1. a shorted capacitor of polar (Pca21) Hf0.5Zr0.5O2 (111) between Pd(111) electrodes, 6 cation planes thick, ordered alloy, fcc Pd strained to fit the film, abrupt single-domain model, polarization counted from cubic fluorite: r2SCAN+rVV10 (remark: this method missed its lab check; includes any change in the interface's bonding) change in the electron barrier on polarization switching (pointing away from the electrode minus toward it) 0.17 eV, change in the electron barrier on polarization switching (pointing away from the electrode minus toward it, scaled to a thick film) 0.19 eV, effective screening length 0.026 Å
2. gaseous AlH2(NEtMe2), name: (ethyldimethylamine)dihydridoaluminium: binary-encounter-Bethe (BEB) theory on Hartree-Fock orbitals with an ωB97M-V threshold (remark: not checked against measurements) total electron-impact ionization cross section at 50 eV 16.5 Å², total electron-impact ionization cross section at 70 eV 17.1 Å², total electron-impact ionization cross section at 100 eV 16.3 Å², total electron-impact ionization cross section at 200 eV 12.6 Å², total electron-impact ionization cross section at 500 eV 7.24 Å², total electron-impact ionization cross section at 1000 eV 4.36 Å²
3. amorphous ternary oxide containing indium and zinc in a mole ratio of 5 to 1, O atom (bonded to 3 In; 3.81 Å from the defect) at an O vacancy holding one H (charge +1; as H on metal; the missing O was bonded to 4 In; nearest metals In at 2.2 Å, In at 2.3 Å, In at 2.5 Å, In at 2.7 Å and Zn at 2.9 Å): r2SCAN (remark: not checked against measurements; a learned potential made the glass; without the cell's charged background, about 0.2 eV higher per unit of positive charge; with the core hole its sign may differ) initial-state O 1s binding-energy shift (relative to its element's mean in the defect-free film) 0.05 eV, initial-state O 1s binding-energy shift (relative to the same atom without the defect) 0.06 eV
4. hexagonal lanthanum oxide, Mo substituting for La (MoLa): DD-RSH-CAM distance from the Mo atom to its nearest neighbour, O (charge +1) 1.94 Å, displacement of the Mo atom from the lattice site (charge +1) 0.41 Å, distance from the Mo atom to its nearest neighbour, O (charge -1) 2.08 Å, displacement of the Mo atom from the lattice site (charge -1) 0.93 Å, distance from the Mo atom to its nearest neighbour, O (charge -2) 2.08 Å, displacement of the Mo atom from the lattice site (charge -2) 1.04 Å
5. TiAl growth by thermal ALD from alternating pulses of Ti(CH₃)Cl₃ (first) and Al(CH₃)₃ (second) on a γ-TiAl(110) substrate with Al termination, doses: 10 Pa for 2 s then 100 Pa for 10 s, with 5 s purges: a mean-field microkinetic model on optB88-vdW//rev-vdW-DF2 (worse than guessing on published processes) (remark: this model missed its lab check; growth from the precursor alone may be false; the model has no sink for the precursor's carbon, so any that stays limits growth; saturation is unsure, as dense layers rebuild the surface; no growth of TiAl, with solid C favoured; that may be false, as this functional puts deposition too far uphill; the precursor alone deposits more if its residues can form a compound; not yet steady) net Al growth per cycle (400 °C) 0.00 atoms/nm², net Ti growth per cycle (400 °C) 0.00 atoms/nm²
6. electron-attachment-induced cleavage of vapor-phase AlOF₂ into neutral AlF₂ and the atomic oxygen anion: PBE0-D3(BJ)//ωB97X-D3(BJ) (remark: not checked against measurements) thermochemical threshold energy at 0 K 3.04 eV
7. the gas-phase reaction NbO(NEtMe)3 → NbO(NEtMe)2 + NEtMe: a collision-limit estimate on r2SCAN-D4//PBE0-D3(BJ) (remark: not checked against measurements) log10 of an upper bound on the high-pressure rate constant in s⁻¹ (200 °C) -15.1, log10 of an upper bound on the high-pressure rate constant in s⁻¹ (300 °C) -8.8, log10 of an upper bound on the high-pressure rate constant in s⁻¹ (400 °C) -4.4
8. amorphous ternary oxide containing indium and zinc in a mole ratio of 1 to 2, H atom (neighbours Zn at 1.70 Å (which has 3 O), In at 1.97 Å (5 O), In at 2.37 Å (4 O); nearest O at 2.35 and 2.64 Å) at an O vacancy holding one H (charge -1; as H on metal; the missing O was bonded to 2 In and 2 Zn; nearest metals Zn at 1.9 Å, Zn at 2.0 Å, In at 2.2 Å, In at 2.4 Å and Zn at 3.3 Å): LAK on r2SCAN geometries (remark: such values missed their lab check, which had only other elements; a learned potential made the glass; it may ionize in a larger cell; metals trap two of the electrons, and in HSE06 such forms are almost never as stable as charge +1) quadrupole coupling C_Q of ²H -0.041 MHz, field-gradient asymmetry η 0.57